Calculated properties

transition-state theory on rev-vdW-DF2//r²SCAN+rVV10 predicts that the reaction MoO2Cl2 → MoOCl2* + O* on Ru(0001), with a full layer of H in fcc hollows (1.01 nm² cell, gas at 10 Pa) (remark: this method missed its lab check on sticking probabilities; another reaction may be faster) has a log k (base 10, k in s⁻¹) for the surface reaction from the adsorbed state at 250 °C of 1.5.

transition-state theory on ωB97M-V//r²SCAN+rVV10 gives the reaction Mo(CO)6 → Mo(CO)5* + CO at a full inhibitor layer of HCOOH (bound by HCOOH + OH* → CHO2* + H2O; 4.1 per nm²) on a-SiO2 (4.1 OH/nm²) (lateral cell area 1.45 nm², under 10 Pa of gas) (remark: not checked against measurements; an unconfirmed saddle; one patch of a glass that a learned potential made; the slab has a lower form; with estimated vibrations) a log k (base 10, k in s⁻¹) for the surface reaction from the adsorbed state at 250 °C of 0.2.

transition-state theory on ωB97M-V//r²SCAN+rVV10 gives the reaction N-[C2H6ClSi]* + Ru(EtCp)2 → N-Ru(EtCp)* + [C2H6ClSi]EtCp (Ru(EtCp)2 = bis(ethylcyclopentadienyl)ruthenium) at a full inhibitor layer of dichlorodimethylsilane (bound by SiMe2Cl2 + H* → SiC2H6Cl* + HCl; 2.6 per nm²), less one molecule per cell, on a-Si3N4 with 4.3 NH2/nm² and 4.3 NH/nm² (lateral cell area 1.16 nm², under 10 Pa of gas) (remark: not checked against measurements; from a constrained structure, not a true saddle; its edge-sharing tetrahedra may be unusually reactive; one patch of a glass that a learned potential made; the slab has a lower form; with estimated vibrations) a log k (base 10, k in s⁻¹) for the surface reaction from the adsorbed state at 250 °C of -46.6.

transition-state theory on rev-vdW-DF2//r²SCAN+rVV10 predicts that the reaction O-H* + Ru(EtCp)2 → O-Ru(EtCp)* + EtCpH (Ru(EtCp)2 = bis(ethylcyclopentadienyl)ruthenium) at a full inhibitor layer of butylphosphonic acid (bound by BuPO3H2 + OH* → PC4H10O3* + H2O; 4.7 per nm²), less one molecule per cell, on amorphous Ta2O5 with 4.7 OH per nm² (1.27 nm² cell, gas at 10 Pa) (remark: not checked against measurements; from a constrained structure, not a true saddle; one patch of a glass that a learned potential made; the reference layer relaxed to a lower form; the slab has a lower form; with estimated vibrations) has a log k (base 10, k in s⁻¹) for the surface reaction from the adsorbed state at 250 °C of -19.4.

transition-state theory on optB88-vdW//r²SCAN+rVV10 gives the reaction O-H* + HfCl4 → O-HfCl3* + HCl at a full inhibitor layer of butylphosphonic acid (bound by BuPO3H2 + OH* → PC4H10O3* + H2O; 3.3 per nm²) on amorphous HfO2 with 6.7 OH per nm² (1.19 nm² cell, gas at 10 Pa) (remark: not checked against measurements; one patch of a glass that a learned potential made; the top may be a constrained point on the way into the layer; with estimated vibrations) a log k (base 10, k in s⁻¹) for the surface reaction from the adsorbed state at 250 °C of 4.4.

transition-state theory on optB88-vdW//r²SCAN+rVV10 gives the reaction Mo(CO)6 → Mo(CO)5* + CO at a full inhibitor layer of benzenethiol (bound by PhSH + OH* → C6H5S* + H2O; 2.7 per nm²) on amorphous Al2O3 with 7.2 OH per nm² (1.11 nm² cell, gas at 10 Pa) (remark: not checked against measurements; an unconfirmed saddle; one patch of a glass that a learned potential made; the slab has a lower form; with estimated vibrations) a log k (base 10, k in s⁻¹) for the surface reaction from the adsorbed state at 250 °C of -13.6.

transition-state theory on rev-vdW-DF2//r²SCAN+rVV10 gives the reaction HfCp(NMe2)3 → Hf(C5H5)(NMe2)2* + NMe2* (HfCp(NMe2)3 = (cyclopentadienyl)tris(dimethylamido)hafnium) at a full inhibitor layer of acetic acid (bound by AcOH → C2H3O2* + ½ H2; 7.4 per nm²), less one molecule per cell, on clean tungsten (110) surface (lateral cell area 1.48 nm², under 10 Pa of gas) (remark: not checked against measurements; from a constrained structure, not a true saddle; the inhibitors move aside, over an unknown barrier; with estimated vibrations) a log k (base 10, k in s⁻¹) for the surface reaction from the adsorbed state at 250 °C of -42.0.

transition-state theory on HSE06-D3(BJ)//r²SCAN+rVV10 predicts that the reaction Si-H* + MoCl5 → Si-MoCl4* + HCl at a full inhibitor layer of butylphosphonic acid (bound by BuPO3H2 + H* → PC4H10O3* + H2; 5.1 per nm²) on Si(100)-(2×1), with one H on each dimer atom (1.18 nm² cell, gas at 10 Pa) (remark: not checked against measurements; a surface atom is drawn up, over an unknown barrier; from a constrained structure, not a true saddle; its electronic state is in doubt; other bonds change too; with estimated vibrations) has a log k (base 10, k in s⁻¹) for the surface reaction from the adsorbed state at 400 °C of -16.4.